Computed values

a relaxation time of 10 fs in r2SCAN with spin-orbit coupling run on LiTiPdGa in F-43m, temperature: 300, doping: 20 finished: peak power factor with electrons at 300 K for 10 fs = 20.2 μW/(cm K²), peak power factor with holes at 300 K for 10 fs = 47.0 μW/(cm K²)
a relaxation time of 10 fs in r2SCAN with spin-orbit coupling run on K3Cu3Sb2 in R-3m, temperature: 300, doping: 20 finished: peak power factor with electrons at 300 K for 10 fs = 14.5 μW/(cm K²), peak power factor with holes at 300 K for 10 fs = 27.5 μW/(cm K²)